| crystal | symmetry | system | observed | functional | result |
|---|---|---|---|---|---|
| Zn2Hg2Se3Te | P3m1, trigonal | - | - | HSE06 | calculated bandgap energy 0.6 eV |
| AuNO2F6 | P2/m | at 1 GPa | - | rVV10 | calculated bandgap energy 1.7 eV |
| Al2ZnSnN4 | Pm | on the lattice of Sc2ZnSnN4 | - | TASK | calculated minimum vertical band gap 1.507 eV |
| ilmenite-type MnNiO3 | R-3 | -3% biaxial strain in the (0001) plane | unstrained MnNiO3 (R-3): ordered moment 2.2 μB (for Mn, neutron diffraction) | PBEsol | largest atomic spin magnetic moment 2.173 μ_B; energy relative to the unstrained structure 20.27 meV/atom; ⟨σ_∥⟩ (tension positive) -12.25 GPa |